First-principles data

We ran DD-PBE0 on HSE06 geometries on the point defect Zr_Al in wurtzite AlN (charge -1, spin 1, about C3v symmetry, nucleus: Al with 4 N at 1.85 to 1.92 Å, 3.35 Å from the atom with the most spin, mean of 3 alike) (remark: the isotropic part lacks core polarization) and found that its ²⁷Al Fermi contact coupling A_iso is 3.92 MHz and its axial part b of the aluminum-27 hyperfine interaction (A∥ = A_iso + 2b) is 0.26 MHz.

We ran PBEsol on HSE06 geometries on the point defect Coᵢ in α-Al₂O₃ (charge +1, spin 1, about S6 symmetry, nucleus: Al with 6 O at 1.84 to 1.97 Å, 3.68 Å from the atom with the most spin, mean of 6 alike) (remark: the isotropic part lacks core polarization) and found that its ²⁷Al Fermi contact coupling A_iso is 3.13 MHz and its axial part b of the aluminum-27 hyperfine interaction (A∥ = A_iso + 2b) is 0.53 MHz.